rev-vdW-DF2//r2SCAN+rVV10 predicts that the reaction Hf(NMe2)4 → Hf(NMe2)3* + NMe2* (Hf(NMe2)4 = tetrakis(dimethylamido)hafnium) at a full inhibitor layer of acetylacetone (enol) (bound by Hacac → C5H7O2* + ½ H2; 2.7 per nm²), less one molecule per cell, on clean Co(0001) surface (1.47 nm² cell) (remark: not checked against measurements; the inhibitors move aside, over an unknown barrier) has an energy of the adsorbed products relative to the separated reactants of -0.67 eV. r2SCAN+rVV10//rev-vdW-DF2 gives SiH<sub>2</sub>CH<sub>3</sub>(ads) → SiHCH<sub>3</sub>(ads) + H(ads) on hexagonal MoSi<sub>2</sub>(10-11) (Si termination) (remark: not checked against measurements) a surface reaction energy ΔE, each adsorbate in its own cell of -0.53 eV. rev-vdW-DF2 predicts that CO<sub>2</sub>* → CO* + O* on the Si-terminated Mo<sub>3</sub>Si(110) surface (remark: not checked against measurements) has a surface reaction energy ΔE, each adsorbate in its own cell of -1.14 eV. r2SCAN+rVV10 predicts that the reaction MoCp2H2 → C10H11Mo* + H* (by C-H scission; MoCp2H2 = bis(cyclopentadienyl)dihydridomolybdenum) at a full inhibitor layer of (dimethylamino)trimethylsilane (bound by SiMe3(NMe2) → SiC5H14N* + ½ H2; 2.0 per nm²) on clean Mo(110) surface (1.54 nm² cell) (remark: not checked against measurements; the inhibitors move aside, over an unknown barrier) has an energy of the adsorbed products relative to the separated reactants of -2.26 eV. rev-vdW-DF2 predicts that the reaction between adsorbed Rh(CH<sub>2</sub>CHCH<sub>2</sub>)(CO)<sub>2</sub> and one hydrogen adatom giving surface-bound Rh(CO)<sub>2</sub> and CH<sub>3</sub>CHCH<sub>2</sub> on the Si-terminated (011) face of MnP-structured RhSi (axes chosen so that b < a < c) (remark: this method puts whole depositions too far uphill) has a surface reaction energy ΔE, each adsorbate in its own cell of -0.45 eV. optB88-vdW//rev-vdW-DF2 gives Mo–ligand bond scission in Mo((CH<sub>3</sub>)<sub>3</sub>CN)* forming Mo* and (CH<sub>3</sub>)<sub>3</sub>CN* on Mo<sub>5</sub>Si<sub>3</sub>(110) with Si termination (remark: this method puts whole depositions too far uphill) a surface reaction energy ΔE, each adsorbate in its own cell of 0.40 eV. RPBE//rev-vdW-DF2 predicts that the AlH(CH<sub>3</sub>)<sub>2</sub> + RhF<sub>6</sub> → AlH(CH<sub>3</sub>)<sub>2</sub>F + RhF<sub>5</sub> reaction with all species adsorbed on Al/Rh-terminated RhAl(110) (remark: this method puts whole depositions too far uphill; a bond is so stretched that an adsorbate may be little more than its pieces; a pose with a barely broken bond is lower) has a surface reaction energy ΔE, each adsorbate in its own cell of -3.67 eV. RPBE//rev-vdW-DF2 predicts that the CH<sub>3</sub>C(C)CHC(C)CH<sub>2</sub>* + O* → CH<sub>3</sub>C(C)CHC(C)CH* + OH* step on the (0001) surface of Ru (remark: not checked against measurements) has a surface reaction energy ΔE, each adsorbate in its own cell of 0.97 eV.